Po4S5O3 (space group P-43m)
functional: HSE06
computed band-gap energy: 0.5 eV